DD-PBE0 + transition-state theory with r2SCAN prefactors gives H interstitial in 1:4:1 (In:Ga:Zn) amorphous In-Ga-Zn oxide (structure 8, 174 atoms per cell) (remark: a learned potential made the glass; the activation energy is too high, to judge by measurements) an Arrhenius activation energy of the defect diffusivity (q = +1, 100–400 °C) of 1.49 eV and a log10 D0 (cm²/s), q = +1, 100–400 °C of -0.4.
HISS + transition-state theory with r2SCAN prefactors gives oxygen vacancy in amorphous In–Ga–Zn–O (In:Ga:Zn = 2:1:1) (structure 5, 171 atoms per cell) (remark: a learned potential made the glass; not checked against measurements) an Arrhenius activation energy of the defect diffusivity (q = +2, 100–400 °C) of 1.66 eV and a log10 D0 (cm²/s), q = +2, 100–400 °C of -1.2.
HISS + transition-state theory with r2SCAN prefactors predicts that H_i defect in amorphous In-Zn oxide, cation ratio In:Zn = 5:1 (average over samples) (remark: a learned potential made the glass; the activation energy is too high, to judge by measurements) has an Arrhenius activation energy of the defect diffusivity (q = +1, 100–400 °C) of 1.30 eV.
HSE06 (relaxed in HSE06) + transition-state theory with r2SCAN prefactors gives H interstitial in low-density amorphous InGaZnO4 (5.24 g/cm³) (structure 2, 168 atoms per cell) (remark: a learned potential made the glass; the activation energy is too high, to judge by measurements) an Arrhenius activation energy of the defect diffusivity (q = +1, 100–400 °C) of 1.00 eV and a log10 D0 (cm²/s), q = +1, 100–400 °C of -2.5.